{"formula": "a-Te-As-Se (5 at.% As and 5 at.% Se, balance Te)", "xc": "r²SCAN+rVV10", "remark": "a learned potential made the glass", "density [g cm⁻³]": 5.625, "elastic modulus [GPa]": 18.0, "average bond length [Å]": 2.813, "formation energy [eV atom⁻¹]": 0.121}
{"formula": "amorphous aluminum silicon boron oxide (Si/(Al+Si+B) = 0.28, B/(Al+Si+B) = 0.12)", "xc": "r²SCAN with HSE06's shift", "remark": "a learned potential made the glass", "calculated Tauc gap energy ET [eV]": 6.21, "optical constant n at 633 nm": 1.606}
{"formula": "a-Se-Ge-Si (26 at.% Ge and 19 at.% Si, balance Se)", "xc": "r2SCAN", "remark": "a learned potential made the glass", "zero-frequency dielectric constant": 13.2}
{"formula": "a-Se-Ge-S (22 at.% Ge and 6 at.% S, balance Se)", "xc": "r²SCAN with HSE06's shift", "remark": "a learned potential made the glass; this method failed a lab check: Tauc gap, between like materials", "calculated Tauc gap energy ET [eV]": 1.92}
{"formula": "a-SiAlYON (23.6 at.% Si, 12.8 at.% Al, 2.3 at.% Y, 44.1 at.% O and 17.2 at.% N)", "xc": "r²SCAN with HSE06's shift", "remark": "a learned potential made the glass", "calculated Tauc gap energy ET [eV]": 5.19, "optical constant n at 633 nm": 1.724}
{"formula": "a-Se-Ag-Sb-Si (24 at.% Ag, 13 at.% Sb and 10 at.% Si, balance Se)", "xc": "r²SCAN+rVV10", "remark": "a learned potential made the glass", "density [g cm⁻³]": 5.584, "elastic modulus [GPa]": 26.5, "average number of nearest neighbors per atom": 3.71, "average bond length [Å]": 2.629, "formation energy [eV atom⁻¹]": -0.216}
{"formula": "amorphous tin gallium aluminum indium oxide (Ga/(Sn+Ga+Al+In) = 0.14, Al/(Sn+Ga+Al+In) = 0.09, In/(Sn+Ga+Al+In) = 0.09)", "xc": "r²SCAN+rVV10", "remark": "a learned potential made the glass", "density [g cm⁻³]": 6.205, "elastic modulus [GPa]": 130, "avg. CN of cations": 5.61, "average bond length [Å]": 2.036, "formation energy [eV atom⁻¹]": -1.89}
{"formula": "amorphous Si62Al22B16 oxynitride with 62% N", "xc": "r2SCAN", "remark": "a learned potential made the glass", "zero-frequency dielectric constant": 7.63}
{"formula": "amorphous silicon lithium oxide (Si0.8Li0.2O1.7)", "xc": "r2SCAN", "remark": "a learned potential made the glass", "zero-frequency dielectric constant": 4.82}
{"formula": "a-Se-Ge-Si (36 at.% Ge and 27 at.% Si, balance Se)", "xc": "r²SCAN+rVV10", "remark": "a learned potential made the glass", "density [g cm⁻³]": 4.148, "elastic modulus [GPa]": 48.3, "average number of nearest neighbors per atom": 3.26, "average bond length [Å]": 2.404, "formation energy [eV atom⁻¹]": -0.0702}
{"formula": "amorphous C42H29Si29 at 2.034 g/cm³", "xc": "r²SCAN+rVV10", "remark": "a learned potential made the glass", "elastic modulus [GPa]": 138, "average bond length [Å]": 1.873, "formation energy [eV atom⁻¹]": 0.0928, "hydrostatic pressure [GPa]": -3.3}
{"formula": "a-Se-As-Ge (33 at.% As and 29 at.% Ge, balance Se)", "xc": "r2SCAN", "remark": "a learned potential made the glass", "zero-frequency dielectric constant": 16.4}